{"compound": "V_O carrying 2 extra F atoms near the amorphous SiO2/orthorhombic Hf0.5Zr0.5O2(100) interface", "system": "0.7 Å into the orthorhombic Hf0.5Zr0.5O2 from interface 1", "method": "HSE06", "remark": "one site in one model; a lower state of another sort isn't counted; not checked against measurements", "binding energy (positive if bound) relative to 2 separate atoms of interstitial F 3.5 Å into the orthorhombic Hf0.5Zr0.5O2 (Fermi level at the VBM of orthorhombic Hf0.5Zr0.5O2) [eV]": 3.09, "binding energy (positive if bound) relative to 2 separate atoms of interstitial F 3.5 Å into the orthorhombic Hf0.5Zr0.5O2 (Fermi level at mid-gap of orthorhombic Hf0.5Zr0.5O2) [eV]": 3.09}